Calculated properties

formula  space group  functional  remark  energy of mixing from Rh3In and Mg3In in the P63/mmc structure [meV/atom]
MgRh<sub>2</sub>In  #63  PBEsol  doubtful: the cell and its end members may not have kept one structure  -387.8